IrF adsorbate on Ir(100) / rev-vdW-DF2 / net Bader charge on the adsorbate: -0.15 e / work function change on adsorption (one adsorbate per 1.19 nm²): 0.23 eV / highest harmonic wavenumber of the adsorbate: 626 cm-1
CH3O on Ru(0001) at an initial Cp coverage of 1.9 nm⁻², 1.59 nm² cell / rev-vdW-DF2 / net Bader charge on the adsorbate: -0.53 e / work function change on adsorption: -0.15 eV / highest harmonic wavenumber of the adsorbate: 2966 cm-1
Co(iPr-dad)2 adsorbed on Si-terminated CoSi2(111) precovered with 4.0 CH3 per nm², 1.49 nm² cell, iPr-dad: 1,4-diisopropyl-1,4-diazabutadiene / rev-vdW-DF2 / net Bader charge on the adsorbate: 0.21 e / work function change on adsorption: -0.90 eV / highest harmonic wavenumber of the adsorbate: 3104 cm-1
CH4/a-HfO2, clean amorphous surface, coverage 0.84 per nm², intact / r2SCAN+rVV10 (remark: one small patch, and a learned potential made the glass) / net Bader charge on the adsorbate: 0.04 e / vacuum level shift on adsorption: -0.37 eV
MoI4 on Mo3Si(110) with Si termination and an I precoverage of 5.9 per nm², 1.35 nm² cell / rev-vdW-DF2 / net Bader charge on the adsorbate: 0.00 e / work function change on adsorption: -0.01 eV / highest harmonic wavenumber of the adsorbate: 259 cm-1
CH3N(C)CHCHO adsorbed on Co(0001) / rev-vdW-DF2 / net Bader charge on the adsorbate: -0.85 e / work function change on adsorption (one adsorbate per 0.85 nm²): -1.35 eV / highest harmonic wavenumber of the adsorbate: 3117 cm-1
RhH(PF3)4 on H/Rh(111) at an H precoverage of 7.6 atoms/nm², 1.57 nm² cell / rev-vdW-DF2 / net Bader charge on the adsorbate: -0.40 e / work function change on adsorption: 0.38 eV / highest harmonic wavenumber of the adsorbate: 1226 cm-1
RuCl4 adsorbed on Ru/Si-terminated CsCl-type RuSi(110) precovered with 4.1 N(CH3)2 per nm², 0.97 nm² cell / rev-vdW-DF2 (remark: the surface itself rearranges; the layer rearranges into a higher form than its reference, and a lower one may exist; an adsorbed state may be short-lived) / net Bader charge on the adsorbate: -1.54 e / work function change on adsorption: 1.17 eV / highest harmonic wavenumber of the adsorbate: 403 cm-1
SiH2CH3 adsorbed on Si-terminated PtSi(011) (axes b < a < c) precovered with 3.8 CH2CHCH2 per nm², 1.58 nm² cell / rev-vdW-DF2 / net Bader charge on the adsorbate: 0.09 e / work function change on adsorption: 0.09 eV / highest harmonic wavenumber of the adsorbate: 3029 cm-1
adsorbed TiCl4 on the Si-terminated (111) surface of C54-phase TiSi2 at a N(CH3)2 precoverage of 3.7 nm⁻², 1.36 nm² cell / rev-vdW-DF2 / net Bader charge on the adsorbate: -0.39 e / work function change on adsorption: 1.24 eV / highest harmonic wavenumber of the adsorbate: 466 cm-1
CuCl adsorbed on Al-terminated θ-CuAl2(001) precovered with 5.5 Cu per nm², 1.46 nm² cell / rev-vdW-DF2 (remark: an adsorbed state may be short-lived; the layer has a lower arrangement that the search missed) / net Bader charge on the adsorbate: -1.14 e / work function change on adsorption: 0.15 eV / highest harmonic wavenumber of the adsorbate: 267 cm-1
dicobalt hexacarbonyl tert-butylacetylene adsorbed on fluorinated rutile TiO2(110), with 5.2 terminal F and 5.2 bridging F per nm², coverage 0.65 per nm², intact / r2SCAN+rVV10 (remark: the gap nearly closes, so it's sensitive to the cell and method; the surface is metastable, as it has a lower form) / net Bader charge on the adsorbate: 0.54 e / vacuum level shift on adsorption: -1.23 eV / magnitude of the adsorbate's Hirshfeld spin moment: 0.51 μB
SiH3(NMe2) adsorbed on bare zinc-blende ZnS(110), coverage 0.82 per nm², intact / r2SCAN+rVV10 / net Bader charge on the adsorbate: 0.09 e / vacuum level shift on adsorption: -0.86 eV
SiH2CH3(ads) on (Co,Si)-terminated CoSi(100) (Si precoverage = 13.7 atoms/nm²), 1.17 nm² cell / rev-vdW-DF2 / net Bader charge on the adsorbate: 0.15 e / work function change on adsorption: -0.14 eV / highest harmonic wavenumber of the adsorbate: 3023 cm-1
TaCl5 on TaSi2(10-12) with Si termination and an Cl precoverage of 7.9 per nm², 1.53 nm² cell / rev-vdW-DF2 (remark: the surface itself rearranges; the layer rearranges into a lower form than its reference; may include a further rebuilding of the surface) / net Bader charge on the adsorbate: 0.00 e / work function change on adsorption: -0.04 eV / highest harmonic wavenumber of the adsorbate: 398 cm-1
ZnEt2 adsorbed on AlN(0001), with OH on three in four of the top Al atoms and H2O on the rest, coverage 1.00 per nm², intact / r2SCAN+rVV10 (remark: the slab has an unscreened polarization field; the surface is metastable, as it has a lower form) / net Bader charge on the adsorbate: 0.05 e / vacuum level shift on adsorption: 0.46 eV
CF4 adsorbed on Ge(100)-(2×1), with one H on each dimer atom, coverage 0.78 per nm², intact / r2SCAN+rVV10 / net Bader charge on the adsorbate: -0.04 e / vacuum level shift on adsorption: -0.02 eV
dicobalt hexacarbonyl tert-butylacetylene adsorbed on Si(111), with one Cl on each top Si atom, coverage 0.87 per nm², intact / r2SCAN+rVV10 / net Bader charge on the adsorbate: -0.01 e / vacuum level shift on adsorption: 0.31 eV
adsorbed CO on RhAl(110) (mixed Al/Rh termination, Cl precoverage 4.0 nm⁻²), 1.01 nm² cell / rev-vdW-DF2 / net Bader charge on the adsorbate: -0.16 e / work function change on adsorption: 0.27 eV / highest harmonic wavenumber of the adsorbate: 2005 cm-1